Simulation summary

[PBEsol] monoclinic ordered In0.5Ga0.5N [Cm], (010) facet, 5.0 Å slab: ionization potential = 5.39 eV
[SCAN] orthorhombic SnIn4Au4Sb3 [Amm2] (remark: doubtful: it includes the strain energy of another functional's geometry): energy of formation = -0.21 eV per atom
[PBE] trigonal ZnCdMgO3 [P3m1], (11-20) facet, 10.1 Å slab: surface energy = 0.77 J/m²
[PBE] monoclinic ordered RuGe0.5Si0.5 [P21], (100) facet, 4.8 Å slab: surface energy = 1.66 J/m²
[SevenNet-l3i5 (machine-learned potential)] tetragonal ordered Hf0.5Ti0.5O2 [P-421m], (001) facet, 12.3 Å slab: surface energy = 1.72 J/m²
[PBE] orthorhombic Au5CuNi6 [Pmm2]: calculated band gap = 0.00 eV
[PET-OMat-S (machine-learned potential)] orthorhombic SnPbS2 [Amm2], (010) facet, 6.2 Å slab: surface energy = 0.40 J/m²
[PBE+D3(BJ)] trigonal HfTe2 (hafnium(IV) telluride) [P-3m1]: volume = 28.5 Å³ per atom